## gas-phase reaction Al(NEtMe)3 → Al(NHMe)(NEtMe)2 + C2H4
CCSD(T)//PBE0-D3(BJ) results
remark: not checked against measurements
enthalpy of activation, ΔH‡, at T = 298 K for one step: 282.8 kJ mol⁻¹

## gas-phase reaction SiF3(OEt) → SiF3(OH) + C2H4
ωB97M-V//PBE0-D3(BJ) results
remark: not checked against measurements
enthalpy of activation, ΔH‡, at T = 298 K for one step: 242.7 kJ mol⁻¹
one-step Gibbs energy of the transition state relative to the reactants at 298 K and 1 bar: 241 kJ mol⁻¹
one-step Gibbs energy of the transition state relative to the reactants at 500 K and 1 bar: 239 kJ mol⁻¹
one-step Gibbs energy of the transition state relative to the reactants at 700 K and 1 bar: 238 kJ mol⁻¹

## vapor-phase conversion of ScCl3 and SiH2I2 into ScCl2I and SiH2ClI by exchange of ligands
ωB97M-V//ωB97X-D3(BJ) results
remark: not checked against measurements
singlet TS enthalpy relative to isolated reactants (T = 298 K): 13.2 kJ mol⁻¹

## the gas-phase reaction Ga(NEtMe)3 + NH3 → Ga(NH2)(NEtMe)2 + HNEtMe
ωB97M-V//PBE0-D3(BJ) results
remark: not checked against measurements; the saddle lies below the separated products; the reactants first form a complex; the barrier from the reactants' complex may be much higher
HTS − ΣH(separated reactants) at 298 K, one step: -7.2 kJ mol⁻¹
Δ‡G (one step, 298 K, 1 bar, from separated reactants): 42 kJ mol⁻¹
Δ‡G (one step, 500 K, 1 bar, from separated reactants): 75 kJ mol⁻¹
Δ‡G (one step, 700 K, 1 bar, from separated reactants): 108 kJ mol⁻¹

## vapor-phase conversion of AlCl3 and SiH2I2 into AlCl2I and SiH2ClI by exchange of ligands
r²SCAN-D4//ωB97X-D3(BJ) results
remark: not checked against measurements
singlet TS enthalpy relative to isolated reactants (T = 298 K): 32.1 kJ mol⁻¹

## the gas-phase oxidative addition Ru(CO)4 + Si2H6 → Ru(SiH3)2(CO)4
CCSD(T)//ωB97X-D3(BJ) results
remark: the same calculation in ωB97M-V missed its lab check on activation energies; its basis overbinds saddles with such heavy atoms, so the barrier is probably too low
singlet TS enthalpy relative to isolated reactants (T = 298 K): -12.4 kJ mol⁻¹

## the gas-phase reaction Ir(C5Me5)(chd) + H2 → IrH(chd) + C5Me5H, chd: 1,3-cyclohexadiene
PBE0-D3(BJ) results
remark: not checked against measurements; the saddle lies below the separated products; oxidative addition wasn't searched
HTS − ΣH(separated reactants) at 298 K, one step: 139.7 kJ mol⁻¹
entropic term ΔS‡ of the one-step barrier at 298 K and 1 bar, measured from separated reactants: -116 J/(mol K)

## gas-phase reaction Rh(EtCp)(chd) → Rh(cyclo[CH2CHCHCHCHCH]) + EtCpH, EtCpH: 1-ethylcyclopentadiene, chd: 1,3-cyclohexadiene
optB88-vdW//PBE0-D3(BJ) results
remark: the same calculation in ωB97M-V missed its lab check on main-group barriers; the saddle lies below the separated products
ΔH‡ at 298 K for one step: 240.1 kJ mol⁻¹